Calculated properties

compound & symmetry & system & method & remark & result \\
\hline
BiZr$_{8}$ & I4/mmm, no. 139 & (001) face, 6.3 Å film & DFT (r2SCAN) & - & density of states N(E) averaged over approximately E$_{F}$ ± 0.2 eV 1.193 states/eV per atom \\
Hf$_{2}$CN & P4/nmm, no. 129 & (100) face, 9.7 Å film & DFT (PBEsol) & - & density of states N(E) averaged over approximately E$_{F}$ ± 0.2 eV 0.397 states/eV per atom \\
Al$_{2}$Ag$_{2}$Sr & I4/mmm, no. 139 & - & SCAN+rVV10 & - & density of states N(E) averaged over approximately E$_{F}$ ± 0.2 eV 0.469 states/eV per atom \\
RuWTa$_{4}$ & P4/mmm, no. 123 & (110) face, 6.8 Å film & DFT (r2SCAN) & - & density of states N(E) averaged over approximately E$_{F}$ ± 0.2 eV 1.009 states/eV per atom \\
CoRu$_{3}$Sc$_{4}$ & I4/mmm, no. 139 & (100) face, 4.4 Å film & DFT (r2SCAN) & - & density of states N(E) averaged over approximately E$_{F}$ ± 0.2 eV 0.734 states/eV per atom; spin polarisation in the vicinity of the Fermi level -27.87 %; highest spin magnetic moment among all atomic sites 1.901 μ_B \\
ZrFe4Si2 & P42/mnm & (001) surface, 5.5 Å film & DFT (PBEsol) & - & density of states N(E) averaged over approximately E$_{F}$ ± 0.2 eV 0.939 states/eV per atom; spin polarisation in the vicinity of the Fermi level -17.84 %; highest spin magnetic moment among all atomic sites 2.142 μ_B \\
In5N3P2 & R3m & - & hybrid DFT (HSE06) & - & density of states N(E) averaged over approximately E$_{F}$ ± 0.2 eV 0.061 states/eV per atom \\
CuYSi & P6$_{3}$/mmc, no. 194 & (11$\bar{2}$0) face, 6.1 Å film & hybrid DFT (HSE06) & - & density of states N(E) averaged over approximately E$_{F}$ ± 0.2 eV 0.526 states/eV per atom \\
CrRuIrGa & F-43m & (110) surface, 6.3 Å film & PBEsol+SOC & not the ground state & density of states N(E) averaged over approximately E$_{F}$ ± 0.2 eV 1.156 states/eV per atom; highest spin magnetic moment among all atomic sites 2.271 μ_B; maximum absolute m$_{orb}$ over all atomic sites 0.078 μ_B \\
MnNi5 & - & (10-10) film, about 7 Å thick ({11-20} on the underlying hexagonal axes), with Pd for the outermost Ni & vdW-DF-cx & - & density of states N(E) averaged over approximately E$_{F}$ ± 0.2 eV 1.397 states/eV per atom; spin polarisation in the vicinity of the Fermi level -34.87 %; highest spin magnetic moment among all atomic sites 3.470 μ_B \\
Au$_{4}$PtY$_{5}$ & P4/mmm, no. 123 & (110) face, 7.5 Å film & DFT (r2SCAN) & - & density of states N(E) averaged over approximately E$_{F}$ ± 0.2 eV 0.795 states/eV per atom \\
GaPd$_{2}$MgSr & I$\bar{4}$m2, no. 119 & - & hybrid DFT (HSE06) & - & density of states N(E) averaged over approximately E$_{F}$ ± 0.2 eV 0.391 states/eV per atom \\